{"compound": "HN(CH3)2 adsorbed on Si-terminated NiSi2(111)", "method": "detailed balance with unit sticking on rev-vdW-DF2", "remark": "this method missed its lab check on binding energies", "log10 k_des (s⁻¹) at 200 °C": 5.7, "log10 k_des (s⁻¹) at 300 °C": 7.6, "log10 k_des (s⁻¹) at 400 °C": 8.9}
{"compound": "MoO2I2 on the (110) surface of molybdenum", "method": "detailed balance with unit sticking on r2SCAN+rVV10//rev-vdW-DF2", "remark": "the same calculation in rev-vdW-DF2 missed its lab check on binding energies", "log10 k_des (s⁻¹) at 200 °C": -55.2, "log10 k_des (s⁻¹) at 300 °C": -42.3, "log10 k_des (s⁻¹) at 400 °C": -33.3}
{"compound": "Mo/N-terminated β-Mo2N(001) with adsorbed CH3Br", "method": "detailed balance with unit sticking on r2SCAN+rVV10//rev-vdW-DF2", "remark": "the same calculation in rev-vdW-DF2 missed its lab check on binding energies", "log10 k_des (s⁻¹) at 200 °C": 5.6, "log10 k_des (s⁻¹) at 300 °C": 7.1, "log10 k_des (s⁻¹) at 400 °C": 8.2}
{"compound": "Al(EtCp)I2 adsorbed on Al/Ir-terminated IrAl(110)", "method": "detailed balance with unit sticking on rev-vdW-DF2", "remark": "this method missed its lab check on binding energies", "log10 k_des (s⁻¹) at 200 °C": -18.9, "log10 k_des (s⁻¹) at 300 °C": -12.2, "log10 k_des (s⁻¹) at 400 °C": -7.5}
{"compound": "Al(C2H5)F2 adsorbed on Al-terminated Al3Ta(110)", "method": "detailed balance with unit sticking on optB88-vdW//rev-vdW-DF2", "remark": "the same calculation in rev-vdW-DF2 missed its lab check on binding energies", "log10 k_des (s⁻¹) at 200 °C": -4.6, "log10 k_des (s⁻¹) at 300 °C": -0.7, "log10 k_des (s⁻¹) at 400 °C": 2.1}
{"compound": "CF2O on the (110) surface of tungsten", "method": "detailed balance with unit sticking on rev-vdW-DF2", "remark": "this method missed its lab check on binding energies; some starts fell apart, so it may be short-lived", "log10 k_des (s⁻¹) at 200 °C": 2.9, "log10 k_des (s⁻¹) at 300 °C": 5.3, "log10 k_des (s⁻¹) at 400 °C": 6.9}
{"compound": "SiH3N(C(CH3)(NCH3))(CH3) adsorbed on Ni-terminated δ-Ni2Si(100) (axes b < a < c)", "method": "detailed balance with unit sticking on optB88-vdW//rev-vdW-DF2", "remark": "the same calculation in rev-vdW-DF2 missed its lab check on binding energies; some starts fell apart, so it may be short-lived", "log10 k_des (s⁻¹) at 200 °C": -9.0, "log10 k_des (s⁻¹) at 300 °C": -4.0, "log10 k_des (s⁻¹) at 400 °C": -0.6}
{"compound": "SiF3CH3 on Ni/Si-terminated NiSi(111)", "method": "detailed balance with unit sticking on r2SCAN+rVV10//rev-vdW-DF2", "remark": "the same calculation in rev-vdW-DF2 missed its lab check on binding energies", "log10 k_des (s⁻¹) at 200 °C": 12.2, "log10 k_des (s⁻¹) at 300 °C": 12.6, "log10 k_des (s⁻¹) at 400 °C": 12.9}